Simulation summary

When TiOBr [Pmmn] (calculated at 300 K) is calculated with r2SCAN+U+rVV10, the a-axis lattice thermal conductivity is 11 W m-1 K-1, the lattice thermal conductivity along [010] is 15 W m-1 K-1 and the c-axis phonon thermal conductivity kph is 1.1 W m-1 K-1.
We ran r2SCAN on Sr2ZnS3 [Pnma] (calculated at 600 K) and found that its a-axis κph within one 100 nm crystallite is 0.83 W m-1 K-1, its lattice contribution to the thermal conductivity along b within one grain of size 100 nm is 1.3 W m-1 K-1 and its grain-interior phonon thermal conductivity parallel to c at 100 nm grain size is 0.76 W m-1 K-1.
We ran r2SCAN on Cu2BeSnSe4 [I-4] and found that its theoretical smallest same-k valence-to-conduction gap with SOC is 0.45 eV.
When holes in Zn2Sn2AsP3 [C2] is calculated with r2SCAN + spin-orbit coupling (remark: The undoped crystal's own electrons and holes change the coefficient by 10 μV/K or more up to 10¹⁸ per cm³ at 900 K, and the second set's often at heavier doping and lower temperature too. Those values hang on the gap, and on giving electrons and holes the same relaxation time. r2SCAN usually makes a gap too narrow. HSE06 gives these bands a gap of 1.37 eV), the peak relaxation-time-normalized power factor at 300 K is 12 ×10¹⁰ W/(m K² s), the peak relaxation-time-normalized power factor at 600 K is 39 ×10¹⁰ W/(m K² s) and the peak relaxation-time-normalized power factor at 900 K is 72 ×10¹⁰ W/(m K² s).
We ran r2SCAN + spin-orbit coupling on electrons in TaSiAs [P4/nmm] (remark: The undoped crystal's own electrons and holes change the coefficient by 10 μV/K or more up to 10²¹ per cm³ at 300 K, up to 10²¹ at 600 K and up to 10²¹ at 900 K, and the second set's often at heavier doping and lower temperature too. Those values, of which some even have their sign reversed, hang on the overlap, and on giving electrons and holes the same relaxation time. r2SCAN can close a real gap. HSE06 gives these bands no gap) and found that its S at carrier concentration 1e+18 cm⁻³ and T = 900 K is 0 μV K⁻¹, its S at carrier concentration 1e+19 cm⁻³ and T = 900 K is 0 μV K⁻¹, its S at carrier concentration 1e+20 cm⁻³ and T = 900 K is -2 μV K⁻¹ and its S at carrier concentration 1e+21 cm⁻³ and T = 900 K is -13 μV K⁻¹.
When holes in BaCa2O3 [P-3m1] is calculated with r2SCAN + spin-orbit coupling, the S at carrier concentration 1e+18 cm⁻³ and T = 300 K is 604 μV K⁻¹, the S at carrier concentration 1e+19 cm⁻³ and T = 300 K is 409 μV K⁻¹, the S at carrier concentration 1e+20 cm⁻³ and T = 300 K is 236 μV K⁻¹ and the S at carrier concentration 1e+21 cm⁻³ and T = 300 K is 125 μV K⁻¹.
When norbergite (Mg3SiO4F2) is calculated with r2SCAN, the high-frequency relative permittivity is 2.46, the ε0 − ε∞ is 3.84, the n is 1.57, the Δn is 0.024, the reflectance in the transparent region below the gap is 0.049 and the high-frequency polarizability α∞ is 8.20 Å³ per formula unit. In experiments on it, the refractive index is 1.573 (norbergite, at 589 nm).
We ran r2SCAN on In3GaF6 [Fmmm] (remark: has imaginary modes) and found that its high-frequency relative permittivity is 4.86, its n is 2.21, its Δn is 0.619, its reflectance in the transparent region below the gap is 0.141, its high-frequency polarizability α∞ is 23.9 Å³ per formula unit and its highest infrared-active longitudinal optical mode frequency is 497 1/cm.